Calculated properties

transition-state theory with Eckart tunneling on ωB97M-V//ωB97X-D3(BJ) gives the gas-phase protolysis GeCl4 + CH3CH(CH3)OH → GeCl3OCH(CH3)2 + HCl (remark: this method missed its lab check on rates) a base-10 logarithm of the limiting high-pressure rate constant k∞ in cm³ molecule⁻¹ s⁻¹ at 100 °C of -23.5, a base-10 logarithm of the limiting high-pressure rate constant k∞ in cm³ molecule⁻¹ s⁻¹ at 200 °C of -21.7, a base-10 logarithm of the limiting high-pressure rate constant k∞ in cm³ molecule⁻¹ s⁻¹ at 300 °C of -20.6 and a base-10 logarithm of the limiting high-pressure rate constant k∞ in cm³ molecule⁻¹ s⁻¹ at 400 °C of -19.7. RPBE on r²SCAN geometries gives Ge incorporated on the vanadium sublattice in hexagonal vanadium aluminium carbide (space group P6_3/mmc) (remark: not checked against measurements) a Ge impurity formation energy, referenced to bulk Ge and bulk V of 3.90 eV. G0W0@ωB97X-D3(BJ)//ωB97X-D3(BJ) gives gaseous TiCl3(OSiH3) (name: trichloro(siloxo)titanium) (remark: not checked against measurements) a binding energy of occupied level 1, counted from the highest, with levels of like energy grouped of 11.6 eV, a binding energy of occupied level 2, counted from the highest, with levels of like energy grouped of 11.8 eV, a binding energy of occupied level 3, counted from the highest, with levels of like energy grouped of 12.6 eV, a binding energy of occupied level 4, counted from the highest, with levels of like energy grouped of 12.9 eV, a binding energy of occupied level 5, counted from the highest, with levels of like energy grouped of 13.2 eV and a binding energy of occupied level 6, counted from the highest, with levels of like energy grouped of 13.6 eV. r²SCAN predicts that Sn migration by the interstitial mechanism in theta-Al2O3 (space group C2/m) (path: the lowest for long-range travel along one line, charge 0) (remark: a rival form or path lies close; not checked against measurements) has a lowest principal value of the elastic dipole difference, saddle point minus orientation-averaged ground state (positive = expansive) of -2.6 eV, a ΔP2 (ΔP1 ≤ ΔP2 ≤ ΔP3), principal values of the saddle-point elastic dipole minus the orientation-averaged ground-state dipole, positive = expansive of 5.1 eV and a maximum eigenvalue of the elastic dipole difference P_saddle − ⟨Pgs⟩, with ⟨ ⟩ the average over orientations (positive = expansive) of 9.3 eV. r²SCAN+rVV10 on r²SCAN geometries predicts that an added Mo atom in a-SrTiO3 (charge +4, Fermi level at mid-gap, mean over cells' lowest sites) (remark: not checked against measurements; a learned potential made the glass) has a solution energy with bulk molybdenum as the reference state of -0.99 eV and a solution energy relative to a free Mo atom of -6.98 eV. r²SCAN+rVV10 gives a Sn atom (in C6H18N3Sn; bonded to 3 N, and to Ge of the surface) of the adsorbed product of the step Ge-H* + Sn(NMe2)4 → Ge-Sn(NMe2)3* + HNMe2 on Ge(100)-(2×1), with one H on each dimer atom (coverage 0.78 per nm²) (remark: the product may have lower forms) a d_min(Sn–N) of 2.03 angstrom, a max. Sn-N bond distance of 2.05 angstrom, a bond length between adsorbate Sn and surface Ge of 2.62 angstrom and a vertical position with respect to the top non-H surface atom prior to adsorption of 2.5 angstrom. RPBE predicts that B diffusion in bulk hcp Ru (remark: the same calculation in r2SCAN missed its lab check) has a diffusion barrier of interstitial B of 1.67 eV. transition-state theory on r²SCAN+rVV10 predicts that the reaction O-H* + O-VO(OiPr)2* → (O)2VO(OiPr)* + iPrOH (later ligand exchange; following O-H* + VO(OiPr)3 → O-VO(OiPr)2* + iPrOH; the grafted V is bonded to one O of the surface) on amorphous SiO2 with 4.1 OH/nm² (1.45 nm² cell) (remark: this method missed its lab check on barriers; one patch of a glass that a learned potential made; the products lie above the transition state) has a log k (base 10, s⁻¹), 100 °C of 5.4, a log k (base 10, s⁻¹), 200 °C of 6.8, a log k (base 10, s⁻¹), 300 °C of 7.7 and a log k (base 10, s⁻¹), 400 °C of 8.3.